Compound	Space group	Case	Theory	Remark	Result
Cd14O(BO3)8	P1	-	r2SCAN meta-GGA	-	theoretical density 5.86 g/cm³; decomposition energy (negative if stable) 40 meV atom⁻¹; energy of cohesion 4.70 eV/atom
BaSr₂Sc₆Zr₆Sb₆S₃	Pmmn, no. 59	-	r2SCAN meta-GGA	-	theoretical density 5.50 g/cm³; decomposition energy (negative if stable) 27 meV atom⁻¹; energy of cohesion 4.89 eV/atom; N(EF) 0.68 per eV per atom
YAgBr₄	Cmmm, no. 65	(110) slab	r2SCAN meta-GGA	perhaps lowered by a distortion	surface formation energy 0.1 J/m²
Ru2TiSb	I4/mmm	-	r2SCAN-L	-	theoretical density 9.90 g/cm³; N(EF) 0.43 per eV per atom
SrRuSi₂	Cmcm, no. 63	-	r2SCAN meta-GGA	-	V/N 20 Å3/atom
Pb3Zr12O10	Fm-3m	-	r2SCAN meta-GGA	-	formation energy from the elements -2.3 eV/atom
Li₂Ba₂Mg₂Al₂GeSiN₈	C2, no. 5	-	r2SCAN meta-GGA	-	bulk modulus B0 115 GPa
KAlTiGeO6	C2	-	HSE06 hybrid DFT	-	calculated minimum direct band gap 5.78 eV; calculated Eg^SOC 5.77 eV
Cs₄TaAsS₃	P1, no. 1	-	HSE06+D3	-	calculated bandgap energy 2.6 eV
ZnSiO3	P4/mbm	-	HSE06 hybrid DFT	-	calculated minimum direct band gap 4.76 eV
V14Mo14O76Te	P1	-	HSE06 hybrid DFT	-	calculated minimum direct band gap 1.51 eV; calculated Eg^SOC 1.49 eV
WC-type tantalum arsenide	-	H interstitial defect	r2SCAN meta-GGA	-	Eb of one added H atom 0.26 eV; V(host + one H atom) − V(host) 1.9 Å³; difference in total cell magnetic moment (with minus without one interstitial H atom) 0.00 μB